compound & space group & functional & result \\
\hline
monoclinic CaBi$_{2}$RuO$_{8}$ & P2/m, No. 10 & DFT-r2SCAN & Bi 6s PDOS per atom integrated over occupied states 1.2; centre of gravity of the occupied Bi 6s states with respect to the Fermi energy -9.89 eV; Bi 6p PDOS per atom integrated over occupied states 1.1; centre of gravity of the occupied Bi 6p states with respect to the Fermi energy -5.24 eV; Ru 4d PDOS per atom integrated over occupied states 5.6; centre of gravity of the occupied Ru 4d states with respect to the Fermi energy -4.37 eV \\
cubic TiMnRu$_{2}$ & Fm$\bar{3}$m, No. 225 & DFT-r2SCAN & CIE 1976 lightness 80; CIE a* 0.00; CIE b* -3; CIELAB chroma 3 \\